DFT results

formula & space group & case & method & remark & result \\
\hline
Sc$_2$Mg$_2$Cu$_2$AuZn & P-4m2 & neutral scandium vacancy, Sc-rich regime & r²SCAN & - & unrelaxed formation energy E$_f$ 2.84 eV; change in net magnetisation 0.0 Bohr magnetons \\
3C-silicon carbide & F-43m & calcium incorporated on the silicon sublattice, at the allowed chemical potentials that minimize its formation energy & r2SCAN with HSE06 band edges & - & ΔE$_f$(q = +2) with the Fermi energy at the VBM 5.45 eV; ΔE$_f$(q = +1) with the Fermi energy at the VBM 5.29 eV; ΔE$_f$(q = 0) with the Fermi energy at the VBM 6.25 eV; ΔE$_f$(q = -1) with the Fermi energy at the VBM 7.69 eV; ΔE$_f$(q = -2) with the Fermi energy at the VBM 9.65 eV \\
CuPdSbS$_3$ & P2$_1$2$_1$2$_1$ & palladium on the copper site, at the allowed chemical potentials that minimize its formation energy & r2SCAN with HSE06 band edges & - & defect formation enthalpy with the Fermi energy at midgap 1.04 eV \\
K2Mn(SO4)2·2H2O & P-1 & (100) surface, ending in O over O, O and H, from the bulk band edges & r2SCAN+U & - & ionization potential 5.91 eV \\
WMo$_3$(010) slab & Cmcm & top layer WMo$_3$, then WMo$_3$ & r²SCAN & - & outward displacement of the outermost W atoms relative to the slab centre -0.11 Å; outward displacement of the outermost Mo atoms relative to the slab centre -0.08 Å \\
CsGaSe3 & P21/c & P on Se's site, site 4e at 0.05 0.68 0.86, in the growth that favours it most & r2SCAN+rVV10 with HSE06 band edges & - & defect formation enthalpy with the Fermi energy at midgap 1.30 eV \\
Rb2Na3ReO6 & C2/m & interstitial H & HSE & further charges may be stable & (+/0) level relative to the valence band maximum 2.70 eV; (+/0) level's depth below the conduction band minimum 0.84 eV \\
Ba2Ti4O9F2 & C2/m & S on F's site & r2SCAN with HSE06 band edges & further charges may be stable & zero-phonon line (ZPL) for hole capture at q = -1 2.33 eV; Franck–Condon relaxation energy on hole trapping by the -1 charge state 0.90 eV; mean phonon energy ħω for hole capture at q = -1 58 meV; lower bound on the electron–phonon coupling strength (Huang–Rhys S) for hole capture at defect charge -1 15.6; classical barrier height E$_b$ for nonradiative h⁺ capture at q = -1 0.57 eV; peak emission energy E$_{em}$ for hole capture at charge -1 (if radiative) 1.44 eV \\